KF (P63/mmc), temperature: 600, phases: crystal; r2SCAN meta-GGA; volume of the crystal at 600 K from ab initio molecular dynamics: 19.97 Å3/atom